Calculated properties

1. monoclinic NbSn2Se2S4 (space group C2/m): PET-OMAD-S (machine-learned potential) (remark: doubtful: it includes the strain energy of another functional's geometry) formation energy referenced to the C2/m phases of NbSn2S6 and NbSn2Se6 7.707 meV/atom
2. monoclinic NbSn2Se3S3 (space group Cm): LDA (remark: doubtful: it includes the strain energy of another functional's geometry) formation energy referenced to the C2/m phases of NbSn2S6 and NbSn2Se6 -8.705 meV/atom